{"compound": "GaP (F-43m) with O on 6.25% of the P sites (1.5×10²¹ cm⁻³)", "system": "periodic array of neutral dopants, at the undoped r2SCAN lattice, no spin-orbit coupling", "method": "r2SCAN", "remark": "not checked against measurements", "doping-induced valence band edge shift (aligned at the host cores) [eV]": -0.146, "remaining spectral weight at the top of the valence band [%]": 87, "O character of the VBM [%]": 2.0, "shift of the conduction band minimum on doping, referenced to the host atomic cores [eV]": 0.102, "spectral weight retained by the conduction band edge [%]": 85, "O contribution to the conduction band minimum [%]": 0.3}
{"compound": "Se-doped GaSb (F-43m, 5.5×10²⁰ cm⁻³, 3.12% of Sb sites substituted)", "system": "periodic array of neutral dopants, at the undoped r2SCAN+rVV10 lattice, no spin-orbit coupling", "method": "LAK on r2SCAN geometries", "remark": "not checked against measurements", "doping-induced valence band edge shift (aligned at the host cores) [eV]": -0.077, "remaining spectral weight at the top of the valence band [%]": 97, "Se character of the VBM [%]": 1.1, "shift of the conduction band minimum on doping, referenced to the host atomic cores [eV]": -0.149, "spectral weight retained by the conduction band edge [%]": 96, "Se contribution to the conduction band minimum [%]": 2.3}
{"compound": "InGaZnO4 (R3m) with Tl on 25% of the Zn sites (3.1×10²¹ cm⁻³)", "system": "crystal with Ga and Zn in separate layers, periodic array of neutral dopants, at the undoped r2SCAN lattice, no spin-orbit coupling", "method": "TASK on r2SCAN geometries", "remark": "not checked against measurements; its carriers are neither clearly free nor bound", "doping-induced valence band edge shift (aligned at the host cores) [eV]": -0.220, "remaining spectral weight at the top of the valence band [%]": 87, "Tl character of the VBM [%]": 2.4, "VBM spin splitting (minority − majority) [eV]": 0.069}
{"compound": "cubic SrTiO3 (Pm-3m) with W on 3.7% of the Ti sites (6.2×10²⁰ cm⁻³)", "system": "periodic array of neutral dopants, at the undoped r2SCAN lattice, no spin-orbit coupling", "method": "r2SCAN", "remark": "not checked against measurements", "doping-induced valence band edge shift (aligned at the host cores) [eV]": -0.072, "remaining spectral weight at the top of the valence band [%]": 99, "W character of the VBM [%]": 0.0, "shift of the conduction band minimum on doping, referenced to the host atomic cores [eV]": -0.046, "spectral weight retained by the conduction band edge [%]": 70, "W contribution to the conduction band minimum [%]": 13}
{"compound": "Zn2SnO4 (P4122) with Si on 3.12% of the Zn sites (7.7×10²⁰ cm⁻³)", "system": "periodic array of neutral dopants, site beside 4 O, at the undoped r2SCAN lattice, site symmetry 2, no spin-orbit coupling", "method": "r2SCAN", "remark": "not checked against measurements; another form is close in energy, and other methods may prefer it", "doping-induced valence band edge shift (aligned at the host cores) [eV]": -0.022, "remaining spectral weight at the top of the valence band [%]": 91, "Si character of the VBM [%]": 0.0, "shift of the conduction band minimum on doping, referenced to the host atomic cores [eV]": -0.122, "spectral weight retained by the conduction band edge [%]": 97, "Si contribution to the conduction band minimum [%]": 0.9}
{"compound": "heavily doped Si (Fd-3m) with Ti substituting for 1.56% of the host atoms (7.7×10²⁰ cm⁻³)", "system": "periodic array of neutral dopants, at the undoped r2SCAN lattice, no spin-orbit coupling", "method": "LAK on r2SCAN geometries", "remark": "not checked against measurements", "doping-induced valence band edge shift (aligned at the host cores) [eV]": -0.091, "remaining spectral weight at the top of the valence band [%]": 91, "Ti character of the VBM [%]": 13, "shift of the conduction band minimum on doping, referenced to the host atomic cores [eV]": -0.157, "spectral weight retained by the conduction band edge [%]": 53, "Ti contribution to the conduction band minimum [%]": 56}
{"compound": "InGaZnO4:Pb (R3m, 25% substitution on the Zn site, [Pb] = 3.1×10²¹ cm⁻³)", "system": "crystal with Ga and Zn in separate layers, periodic array of neutral dopants, at the undoped r2SCAN lattice, site symmetry m, no spin-orbit coupling", "method": "LAK on r2SCAN geometries", "remark": "not checked against measurements; the host is distorted throughout the cell", "doping-induced valence band edge shift (aligned at the host cores) [eV]": -0.307, "remaining spectral weight at the top of the valence band [%]": 79, "Pb character of the VBM [%]": 1.0}